Computed values

According to r²SCAN, BaLiSn (space group P63/mmc) (remark: doubtful: it relaxed to a cell whose proportions differ from the given one's by over 8%; without LO-TO splitting) has a highest phonon wavenumber at q = 0 (without LO–TO splitting) of 274 cm⁻¹.
According to PET-OMat-S+D3(BJ) (machine-learned potential), monoclinic Hg3Zn3Se4Te2 (space group Cm) (under 1.5 GPa) (remark: without LO-TO splitting) has a highest phonon wavenumber at q = 0 (without LO–TO splitting) of 218 cm⁻¹.
According to HSE, hexagonal AlCu (space group P6/mmm) (-2.4% uniaxial strain parallel to [1-100]) (remark: doubtful: differences from other cells or methods may come from unequal k-meshes, smearings or other settings; without LO-TO splitting) has a highest phonon wavenumber at q = 0 (without LO–TO splitting) of 348 cm⁻¹.
At the r²SCAN level, tetragonal K2TlInCl8 (space group I-4) (under 3 GPa) (remark: without LO-TO splitting) shows a highest phonon wavenumber at q = 0 (without LO–TO splitting) of 331 cm⁻¹.
At the r²SCAN level, cubic ScYAuAg (space group F-43m) (remark: without LO-TO splitting) shows a highest phonon wavenumber at q = 0 (without LO–TO splitting) of 185 cm⁻¹.
According to HSE06+D3, monoclinic SiSSe (space group C2/m) (-4.5% equibiaxial strain in (001), other strain components zero) (remark: without LO-TO splitting) has a highest phonon wavenumber at q = 0 (without LO–TO splitting) of 611 cm⁻¹.
At the PET-MAD-S 1.6 (machine-learned potential) level, tetragonal YAu2Si2 (space group I4/mmm) (remark: without LO-TO splitting) shows a highest phonon wavenumber at q = 0 (without LO–TO splitting) of 496 cm⁻¹.
According to HSE, cubic RuCuZnSn (space group F-43m) (remark: doubtful: differences from other cells or methods may come from unequal k-meshes, smearings or other settings; without LO-TO splitting) has a highest phonon wavenumber at q = 0 (without LO–TO splitting) of 189 cm⁻¹.
According to r²SCAN, orthorhombic Rb2LiBi (space group Cmcm) ((001) biaxial strain, ε = +2%) (remark: without LO-TO splitting) has a highest phonon wavenumber at q = 0 (without LO–TO splitting) of 404 cm⁻¹.
According to r²SCAN, monoclinic Sr2YInAg2Se6 (space group Cm) (remark: without LO-TO splitting) has a highest phonon wavenumber at q = 0 (without LO–TO splitting) of 198 cm⁻¹.
At the PET-OMat-S+D3(BJ) (machine-learned potential) level, rhombohedral COSe (space group R3m) (remark: without LO-TO splitting) shows a highest phonon wavenumber at q = 0 (without LO–TO splitting) of 1988 cm⁻¹.
According to r²SCAN, tetragonal CsRb2TeF (space group P4/mmm) (remark: without LO-TO splitting) has a highest phonon wavenumber at q = 0 (without LO–TO splitting) of 206 cm⁻¹.
At the r²SCAN level, orthorhombic Cs3Au2I (space group Immm) (same cell size and shape as Cs3Au2Br) (remark: without LO-TO splitting) shows a highest phonon wavenumber at q = 0 (without LO–TO splitting) of 101 cm⁻¹.
At the GGA-PBEsol level, orthorhombic In3BP2Sb2 (space group Pmm2) (remark: without LO-TO splitting) shows a highest phonon wavenumber at q = 0 (without LO–TO splitting) of 466 cm⁻¹.
At the GGA-PBEsol level, monoclinic HfZrNiS4 (space group Cm) (+2% equibiaxial strain in (001), other strain components zero) (remark: without LO-TO splitting) shows a highest phonon wavenumber at q = 0 (without LO–TO splitting) of 373 cm⁻¹.
According to PET-MAD-S 1.6 (machine-learned potential), trigonal InGa5PBi5 (space group P3m1) (remark: without LO-TO splitting) has a highest phonon wavenumber at q = 0 (without LO–TO splitting) of 322 cm⁻¹.